First-principles data

When orthorhombic SnSi5 in Imm2, no. 44 is calculated with r2SCAN, the formation energy is 0.07 eV/atom.
We ran r2SCAN on tetragonal SrIn2GeO6 in I4_1/acd, no. 142 and found that its magnetic moment is 0.00 μB/atom.
We ran r2SCAN+U on monoclinic Cu3Ti2Ta2O12 in C2/m, no. 12 and found that its bulk modulus is 233 GPa.
We ran HSE06 on NaCdOF in P4/mmm and found that its theoretical least direct gap is 3.65 eV and its theoretical band gap with spin-orbit coupling is 1.50 eV.
We ran r2SCAN on Ca3WInAs5 in P63mc and found that its magnetic moment is 0.00 μB/atom.
When monoclinic Ti2Mo3Al5 in C2/m, no. 12 is calculated with r2SCAN, the formation energy is -0.34 eV/atom.
We ran HSE06+D3 on monoclinic Sb2SiSe5 in C2/m, no. 12 and found that its theoretical band gap is 0.76 eV.
We ran r2SCAN on a Ge(110) slab and found that its surface energy is 1.21 J/m2. Experiment gives Ge (Fd-3m) a surface energy of 1.06 J/m² ({111} implied).